{"formula": "cubic cesium lead chloride", "case": "based on the r²SCAN-rVV10 crystal structure", "xc": "mBJ", "computed band gap [eV]": 3.04}
{"formula": "Ba4Ag3Ge20", "sg": "Pm-3n, no. 223", "xc": "rev-vdW-DF2", "formation energy [eV/atom]": -0.29}